Simulation summary

Crystal  Space group  Case  Method  Remark  Result
Mn2Co2Pt2AlGa  Pmn21  2 + 2 superlattice  DFT-PBEsol  -  ρ 11.46 g/cm^3; average nearest-neighbor distance ⟨dNN⟩ 2.552 Å; unit-cell edge length a 4.181 Å; unit-cell parameter b 8.369 Å; c 5.921 Å; average nearest-neighbor distance around Al (CN = 8) 2.558 Å
CoNiSi2  Pmn21  superlattice with 2/2 periodicity  SOGGA  -  average volume per atom 11.5 Å3/atom
TiPdNiAl  F-43m  -  RPA@r²SCAN  -  E_f -0.65 eV per atom
Sc4RuCuAgGa  R3m  1 + 1 superlattice  SevenNet-0 (machine-learned potential)  -  bulk modulus K 90 GPa
ZrTiO4  P21/m  superlattice with 4/4 periodicity  MACE-MPA-0 (machine-learned potential)  -  average volume per atom 13.6 Å3/atom
FeReAu2Ga4  P2/m  superlattice with 2/2 periodicity  DFT-r2SCAN  -  electronic density of states near the Fermi level (within about 0.4 eV) 0.449 states/eV per atom; near-EF spin polarization -23.60 %; maximum spin magnetic moment on a single atom 2.721 μB
CoAgCu4  Amm2  superlattice with 1/1 periodicity  DFT-r2SCAN  doubtful: it includes the strain energy of another functional's geometry  E_f 0.19 eV per atom
TaCo3  I4/mmm  -  PBEsol+DMFT  -  calculated E_gap 0.00 eV
TaRuCoAl  F-43m  -  DFT-r2SCAN  -  magnetic moment 0.25 μB per atom
Ga2Se2Te  I41md  -  B3LYP  -  calculated E_gap 2.95 eV
TaIrRhZn  I-4m2  -  DFT-PBEsol  -  electronic density of states near the Fermi level (within about 0.4 eV) 0.306 states/eV per atom
Cs2AgF5  P4/mmm  -  DFT-PBEsol  -  E_f -2.00 eV per atom
FrKAgAuTe2  P3m1  superlattice with 1/1 periodicity  DFT-PBEsol  -  modulus of rigidity (Hill average) 14.69 GPa; VRH Young's modulus 37.77 GPa; frequency of the highest optical mode at Γ in the computed cell 147.8 cm^-1; VRH Poisson's ratio 0.285; speed of sound (longitudinal, polycrystalline) 2.693 km s⁻¹; S-wave velocity of the polycrystalline material 1.476 km s⁻¹
ZrTiMo2Mg2C2  P3m1  2 + 2 superlattice  DFT-PBEsol  -  electronic density of states near the Fermi level (within about 0.4 eV) 0.690 states/eV per atom
Cu3Ru3Ir2  P-6m2  superlattice with 1/1 periodicity  DFT-r2SCAN  -  ρ 13.80 g/cm^3; average nearest-neighbor distance ⟨dNN⟩ 2.641 Å; unit-cell edge length a 5.305 Å; c 4.337 Å; average nearest-neighbor distance around Ru (CN = 12) 2.655 Å; average nearest-neighbor distance around Cu (CN = 12) 2.653 Å
La2FeRuAl6  P4/mmm  superlattice with 2/2 periodicity  AM05  -  electronic density of states near the Fermi level (within about 0.4 eV) 0.363 states/eV per atom
YFeC2  Cc  -  DFT-PBEsol  -  average nearest-neighbor distance around Y (CN = 14) 2.755 Å
Ag4SiGeS2Te4  Cm  superlattice with 1/1 periodicity  B3LYP  -  calculated E_gap 1.19 eV
AlNbO4  Fd-3m  -  BLYP  -  directionally averaged hole effective mass (harmonic mean) 1.732 m_0
Cs2BiSbS4  R3m  superlattice with 2/2 periodicity  DFT-r2SCAN  -  me* 0.28 m_0
Sc2HfZrN4  P4/mmm  superlattice with 1/1 periodicity  PET-OMAD-S (machine-learned potential)  -  E_f -2.09 eV per atom
Mg5Y  Cmmm  -  vdW-DF-cx  doubtful: it includes the strain energy of another functional's geometry  E_f -0.04 eV per atom
LaRuIrAsSi  P4mm  superlattice with 1/1 periodicity  WC  -  electronic density of states near the Fermi level (within about 0.4 eV) 0.495 states/eV per atom
MnWO4  P2/c  -  PBEsol+U  not the ground state  magnetic moment 0.83 μB per atom